Calculated properties

Q: What does BLYP give for Ta substituting for Ti in Hf2TiSiC4 [P3m1] (1 in 4) (remark: doubtful: it includes the strain energy of another functional's geometry)?
A: The substitutional energy is 0.35 eV.

Q: What does vdW-DF-cx give for SrMgAg [Pnma, no. 62]?
A: The cell volume per atom is 27.1 Å3/atom.

Task: estimate the DFT (r2SCAN) result for Ti3Fe2In [P4/mmm, no. 123].
Answer: lattice parameter a 2.915 angstrom, c lattice constant 10.51 angstrom, crystal density 6.881 g/cm³, mean nearest-neighbour distance 2.604 angstrom and average distance from In to its 12 nearest neighbors 3.022 angstrom

Task: estimate the vdW-DF result for Ti5WCo4 [P4/mmm, no. 123] (remark: doubtful: it includes the strain energy of another functional's geometry).
Answer: formation energy -0.29 eV/atom

Task: estimate the DFT-PBEsol result for substitutional As on the S site (As_S) in Mg2CuGaS4 [I-42m, no. 121] (site fraction 1/16) (remark: doubtful).
Answer: net μ_spin per cell 0.333 μB and maximum spin magnetic moment on a single atom 0.085 μB

Q: What does DFT-PBEsol give for the (100) surface plane of Mn3Si (trimanganese silicide) [Pmmn, no. 59] (8.2 Å slab) (remark: doubtful)?
A: The mean nearest-neighbour distance is 2.396 angstrom, the height difference between the highest and lowest nuclei in the film is 6.442 angstrom and the minimum interatomic distance is 2.347 angstrom.

Q: What does DFT-PBEsol give for the (10-10) surface plane of Ti2V4W3 [P-3m1, no. 164] (11.3 Å slab)?
A: The calculated band gap Eg is 0.00 eV.

Q: What does SevenNet-l3i5 (machine-learned potential) give for Pd7Cu2 [P-31m, no. 162]?
A: The formation energy is -0.06 eV/atom.

Q: What does DFT-PBEsol give for the (001) surface plane of Cs2PaF7 [C2/c, no. 15] (7.0 Å slab)?
A: The VBM depth below vacuum is 7.71 eV.

Q: What does DFT (r2SCAN) give for Sc4HfN5 [Immm, no. 71]?
A: The cell volume per atom is 11.4 Å3/atom.

Task: estimate the hybrid DFT (HSE06) result for the (010) surface plane of FeCo3Pd3 [Imm2, no. 44] (5.3 Å slab) (remark: doubtful: the run may have ended in a false, metastable or unconverged electronic or spin state).
Answer: magnetic moment 1.52 μB per atom

Task: estimate the SOGGA11 result for a neutral N vacancy (V_N) (site 3 of 8) in ordered In0.75Ga0.25N [Cm, no. 8] (32 atoms per supercell, pure elements as reference) (remark: doubtful: it includes the strain energy of another functional's geometry).
Answer: defect formation enthalpy ΔHf 1.05 eV

Q: What does DFT-PBEsol give for ordered Hf1.5Zr0.5Co [Pmc21, no. 26] (remark: without LO-TO splitting)?
A: The top zone-centre optical mode is 226 cm⁻¹.

Task: estimate the DFT (r2SCAN) result for the (101) surface plane of RhPt5Pd4 [P4/mmm, no. 123] (10.9 Å slab).
Answer: surface energy 1.97 J m-2

As measured, undoped Li2O (Fm-3m) has a band gap of 8.0 eV (single crystal).
Task: estimate the hybrid DFT (HSE06) result for substitutional Re on the Li site (Re_Li) (3-fold site) in anticotunnite dilithium oxide (doped with 6.25% rhenium).
Answer: calculated widest gap in the density of states around EF 3.453 eV and calculated HOMO-LUMO gap 2.372 eV

Task: estimate the optB88-vdW result for a neutral Lu vacancy (V_Lu) in LuRhSn [P31m, no. 157] (27 atoms per supercell, pure elements as reference) (remark: doubtful: it includes the strain energy of another functional's geometry).
Answer: defect formation enthalpy ΔHf 3.24 eV

Q: What does WC give for the (010) surface plane of Ca2GaSi [Amm2, no. 38] (13.2 Å slab) (remark: doubtful: it includes the strain energy of another functional's geometry)?
A: The surface energy is 1.04 J m-2.

Q: What does HSE12s give for the (101) surface plane of Co2CuAl3 [P4/mmm, no. 123] (8.1 Å slab) (remark: doubtful: the cells may be in different spin or electronic states, so their differences needn't come from the stated change)?
A: The magnetic moment is 0.50 μB per atom.

Q: What does hybrid DFT (HSE06) give for VPd2NiGe2 [P21/m, no. 11]?
A: The density of electronic states g(E) within roughly 0.4 eV on either side of the Fermi level is 0.396 states/eV per atom.

Task: estimate the hybrid DFT (HSE06) result for substitutional Se on the Cl site (Se_Cl) (site 2 of 2) in SrTl2SnCl6 [R3, no. 146] (site fraction 1/18).
Answer: calculated widest gap in the density of states around EF 2.481 eV, calculated HOMO-LUMO gap 1.096 eV, net μ_spin per cell 1 μB and maximum spin magnetic moment on a single atom 0.277 μB

Task: estimate the DFT (r2SCAN) result for substitutional Ru on the Ge site (Ru_Ge) in Fe2CoGe [F-43m, no. 216] (site fraction 1/8).
Answer: density of electronic states g(E) within roughly 0.4 eV on either side of the Fermi level 0.623 states/eV per atom, spin polarization near EF -31.94 % and maximum spin magnetic moment on a single atom 2.875 μB

Task: estimate the DFT-PBEsol result for Sn substituting for Al in Co2NiAl [P4/mmm] (1 in 8).
Answer: density of electronic states g(E) within roughly 0.4 eV on either side of the Fermi level 1.195 states/eV per atom, spin polarization near EF -62.31 %, net μ_spin per cell 21.93 μB and maximum spin magnetic moment on a single atom 1.343 μB

Task: estimate the DFT (r2SCAN) result for the (001) surface plane of CrBr2 (chromous bromide) [P42/mnm, no. 136] (7.5 Å slab).
Answer: mean nearest-neighbour distance 2.554 angstrom, height difference between the highest and lowest nuclei in the film 5.554 angstrom and minimum interatomic distance 2.488 angstrom

Task: estimate the RPA@r²SCAN result for Nb2CoIrPb2 [P-4m2].
Answer: mixing enthalpy with respect to F-43m NbIrPb and F-43m NbCoPb 14.55 meV/atom